Calculated properties

* Ba2UNpS6 (P21/c): r2SCAN+rVV10 U spin moment magnitude (with SOC) 1.29 μB, Np spin moment magnitude (with SOC) 3.27 μB, net spin moment μ_S from a spin-orbit calculation 4.77 μB per formula unit